Calculated properties

When CoAgAl2 [P4/mmm] (spins ferromagnetic) is calculated with DFT (PBEsol), the net magnetization is 0.13 μB per atom.

We ran r2SCAN meta-GGA on Al₂TiScO₆ [#121] (under 5 GPa pressure) and found that its net magnetization is 0.10 μB per atom.

When FeAlBi₂O₆ [#8] (fixed Bi₂RuFeO₆ cell) is calculated with RPBE, the net magnetization is 0.49 μB per atom.

When NiCo₄Rh [#8] (+2% (001) biaxial strain) is calculated with DFT (PBE), the net magnetization is 1.37 μB per atom.

We ran WC on CuCo [#166] and found that its net magnetization is 0.80 μB per atom.

When Cs2RbMnF7 [P4/mbm] is calculated with r2SCAN meta-GGA, the net magnetization is 0.27 μB per atom.

We ran r2SCAN meta-GGA on Cr₃NiC₄ [#47] and found that its net magnetization is 0.66 μB per atom.

We ran DFT (PBE) on V₄MgO₈ [#216] and found that its net magnetization is 0.45 μB per atom.

We ran DFT (PBE) on FePt9 [P-6m2] and found that its net magnetization is 0.38 μB per atom.

When Fe₃Rb₂GeF₁₂ [#12] is calculated with PBE+U, the net magnetization is 0.22 μB per atom.

We ran rVV10 on Co₃Nb₃GeSi₂ [#174] and found that its net magnetization is 0.16 μB per atom.

When B2 TiCu [Pm-3m] is calculated with DFT (PBE), the net magnetization is 0.45 μB per atom.

We ran DFT-LDA on Sn₄AgAu₂Co [#10] and found that its net magnetization is 0.00 μB per atom.

When CrBiSr₂O₅ [#46] is calculated with r2SCAN meta-GGA, the net magnetization is 0.33 μB per atom.

We ran DFT (PBE) on CuIrF₈ [#44] (uniaxial [100] strain of -1.5%) and found that its net magnetization is 0.20 μB per atom.

When Ni₃Co₄Mn [#115] is calculated with DFT (PBEsol), the net magnetization is 1.35 μB per atom.